Calculated properties

PBE run on Ge₃CoP₃ (P2₁) finished: cell volume per atom = 17 A^3/atom
PET-MAD-S 1.6+D3(BJ) (machine-learned potential) run on Bi₄S₃Te₃ (R3m), uniaxial [1-100] strain of +2% finished: cell volume per atom = 30 A^3/atom